1. tetragonal ZrGeO$_4$ (I$\bar{4}$m2, #119): SevenNet-l3i5 (machine-learned potential) elastic constant C44 39.50 GPa, Poisson's ratio (Hill average) 0.360, longitudinal speed of sound in a polycrystal 6.866 km/s, transverse speed of sound in a polycrystal 3.209 km/s, elastic Debye temperature 457.4 K